Calculations on KLiSi2O5 (P21) with r2SCAN (remark: signs depend on the cell's orientation) yield a piezoelectric stress coefficient (e34) of 0.03 C/m² and a piezoelectric stress coefficient (e36) of 0.04 C/m².
With r²SCAN with spin–orbit coupling, we obtain for holes in Rb2SnO2 (P212121) a Seebeck coefficient at 600 K (doping 1e+18 per cm³) of 661 μV/K, a Seebeck coefficient at 600 K (doping 1e+19 per cm³) of 463 μV/K, a Seebeck coefficient at 600 K (doping 1e+20 per cm³) of 269 μV/K and a Seebeck coefficient at 600 K (doping 1e+21 per cm³) of 101 μV/K.
With r²SCAN with spin–orbit coupling, we obtain for YSe2 (P21/c) (remark: The undoped crystal's own electrons and holes change the coefficient by 10 μV/K or more up to 10¹⁹ per cm³ at 600 K and up to 10¹⁹ at 900 K, and the second set's often at heavier doping and lower temperature too. Those values hang on the gap, and on giving electrons and holes the same relaxation time. r2SCAN usually makes a gap too narrow. HSE06 gives these bands a gap of 0.54 eV) a undoped conductivity over relaxation time (best conducting, 300 K) of 0.044 ×10¹⁸ per Ω m s, a undoped conductivity over relaxation time (best conducting, 600 K) of 1.4 ×10¹⁸ per Ω m s, a undoped conductivity over relaxation time (best conducting, 900 K) of 5.4 ×10¹⁸ per Ω m s, a undoped conductivity over relaxation time (second, 300 K) of 0.023 ×10¹⁸ per Ω m s, a undoped conductivity over relaxation time (second, 600 K) of 0.79 ×10¹⁸ per Ω m s and a undoped conductivity over relaxation time (second, 900 K) of 3.1 ×10¹⁸ per Ω m s.
Calculations on electrons in LaAsTe (Pnma) with r²SCAN with spin–orbit coupling (remark: The undoped crystal's own electrons and holes change the coefficient by 10 μV/K or more up to 10¹⁸ per cm³ at 300 K, up to 10¹⁹ at 600 K and up to 10²⁰ at 900 K, and the second set's often at heavier doping and lower temperature too. Those values hang on the gap, and on giving electrons and holes the same relaxation time. r2SCAN usually makes a gap too narrow. HSE06 gives these bands a gap of 0.39 eV) yield a highest power factor over relaxation time (with a coefficient of at least 100 microvolt per K, 300 K) of 3.6 ×10¹⁰ W/(m K² s) and a highest power factor over relaxation time (with a coefficient of at least 100 microvolt per K, 600 K) of 15 ×10¹⁰ W/(m K² s).
Calculations on AlF3 (Cmcm) with r2SCAN yield a mean linear thermal expansion (100 K) of 4.0 ppm/K, a mean linear thermal expansion (200 K) of 8.4 ppm/K, a mean linear thermal expansion (300 K) of 11.1 ppm/K, a mean linear thermal expansion (400 K) of 12.5 ppm/K, a mean linear thermal expansion (500 K) of 13.4 ppm/K and a mean linear thermal expansion (700 K) of 14.2 ppm/K.
With r²SCAN+rVV10, we obtain for BiInTe (Pnma) a mean phonon frequency (Bi) of 77 cm-1, a mean phonon frequency (In) of 108 cm-1 and a mean phonon frequency (Te) of 98 cm-1.
Calculations on La2OS2 (Pnma) with r2SCAN yield an electron Frohlich coupling of 2.13, an electron polaron binding of 89 meV, an electron polaron mass of 1.1 m_e, a hole Frohlich coupling of 2.64, a hole polaron binding of 112 meV and a hole polaron mass of 2.1 m_e.
With r²SCAN+U, we obtain for Mg14ZnFeO16 (Pmmm) a vibrational free energy (50 K) of 71 meV/atom, a vibrational free energy (100 K) of 71 meV/atom, a vibrational free energy (200 K) of 66 meV/atom, a vibrational free energy (298 K) of 54 meV/atom, a vibrational free energy (600 K) of -16 meV/atom and a vibrational free energy (1000 K) of -166 meV/atom.
Calculations on holes in LiBNH5 (Pbca) with r²SCAN with spin–orbit coupling yield a Seebeck coefficient at 300 K (doping 1e+18 per cm³) of 721 μV/K, a Seebeck coefficient at 300 K (doping 1e+19 per cm³) of 523 μV/K, a Seebeck coefficient at 300 K (doping 1e+20 per cm³) of 325 μV/K and a Seebeck coefficient at 300 K (doping 1e+21 per cm³) of 129 μV/K.
With r2SCAN, we obtain for langasite-type Sr3Al3NbSi2O14 (evaluated at temperature T = 300 K) a cubic forces at classical thermal displacements percent of harmonic of 14, a four phonon percent of heat carrying phonons scattering of 12 and a tunnelling percent of conductivity of 21.
Calculations on In5As3Se3 (Pmm2) with r²SCAN with spin–orbit coupling (remark: The undoped crystal's own electrons and holes change the coefficient by 10 μV/K or more up to 10¹⁹ per cm³ at 600 K and up to 10¹⁹ at 900 K, and the second set's often at heavier doping and lower temperature too. Those values, of which some even have their sign reversed, hang on the gap, and on giving electrons and holes the same relaxation time. r2SCAN usually makes a gap too narrow. HSE06 gives these bands a gap of 0.85 eV) yield a undoped conductivity over relaxation time (a, 300 K) of 0.00080 ×10¹⁸ per Ω m s, a undoped conductivity over relaxation time (a, 600 K) of 0.11 ×10¹⁸ per Ω m s, a undoped conductivity over relaxation time (a, 900 K) of 0.65 ×10¹⁸ per Ω m s, a undoped conductivity over relaxation time (b, 300 K) of 0.00056 ×10¹⁸ per Ω m s, a undoped conductivity over relaxation time (b, 600 K) of 0.078 ×10¹⁸ per Ω m s and a undoped conductivity over relaxation time (b, 900 K) of 0.46 ×10¹⁸ per Ω m s.
Calculations on Cd2P3I (C2/c) with HSE06 with spin–orbit coupling yield a undoped Seebeck coefficient (best conducting, 900 K) of -568 μV/K, a undoped Seebeck coefficient (second, 900 K) of -426 μV/K and a undoped Seebeck coefficient (third, 900 K) of -722 μV/K.